Task: estimate the rSCAN result for the (11-20) surface of CdHgTe2 [P3m1] (9.2 Å film).
Answer: calculated Eg (direct) 1.439 eV

Q: What does DFT (r2SCAN) give for the (10-10) surface of TiPdGe [P-62m] (7.6 Å film)?
A: The specific surface energy is 1.71 J m-2.

Task: estimate the TPSS result for a neutral F interstitial in monoclinic NaOH [P21/m] (24-atom cell).
Answer: total magnetization of the cell 0.999 Bohr magnetons and highest spin magnetic moment among all atomic sites 0.160 Bohr magnetons

Q: What does DFT (PBEsol) give for Sc2InAl2N5 [C2/m]?
A: The cell length a is 10.11 angstrom, the b-axis length is 3.097 angstrom and the length of lattice vector c is 7.597 angstrom.

Task: estimate the rSCAN result for WTeMo2O12 [I4mm] (remark: doubtful: it includes the strain energy of another functional's geometry).
Answer: mixing energy relative to WMoO6 and TeMoO6 in the P4mm structure 4.302 meV atom⁻¹

Task: estimate the PET-OMat-S (machine-learned potential) result for Mn2CoAuAl4 [Pmmm].
Answer: volume 13.6 A^3/atom

Task: estimate the r2SCAN+rVV10 result for nitrogen on the sulfur site (site 2 of 2) in Ge4S2SeTe [Pm] (25% N).
Answer: cell length a 4.760 angstrom, b-axis length 3.678 angstrom, length of lattice vector c 10.41 angstrom, average bond length at the dopant site (3 nearest neighbors) 1.919 angstrom and volume change per atom -4.113 %

Task: estimate the HSE06@PBE result for the (0001) surface of InGaO3 [R-3] (14.1 Å film).
Answer: ionization energy 7.47 eV

Task: estimate the DFT (PBEsol) result for a neutral vacant carbon site (site 3 of 3) in LiBC5 [Amm2] (28-atom cell, from the pure elements) (remark: doubtful: it includes the strain energy of another functional's geometry).
Answer: formation enthalpy 5.53 eV

Q: What does DFT (LDA) give for BaCd [Pm-3m]?
A: The volume is 34.1 A^3/atom.

Q: What does DFT (PBE) give for CdZn3O4 [Amm2] (remark: doubtful: it includes the strain energy of another functional's geometry)?
A: The E_f is -1.25 eV per atom.

Q: What does HSE06@PBE give for Mo4S3Te5 [Pm]?
A: The calculated Eg is 1.02 eV.